Calculated properties

## NbP2Ti [Imm2, no. 44], (100) face, film thickness 9.9 Å
MACE-MPA-0 (machine-learned potential) results
γ_surf: 2.33 J m-2

## ordered Sc0.6Al0.1In0.3N [Amm2, no. 38]
PET-OMat-S (machine-learned potential) results
ΔEf: -1.15 eV per atom

## As8Ni3Pt [R-3, no. 148]
DFT-PBEsol results
bulk modulus: 137 GPa

## CdZnS2 [P3m1]
DFT (r2SCAN) results
cell parameter a: 3.965 angstrom
c-axis lattice parameter: 6.579 angstrom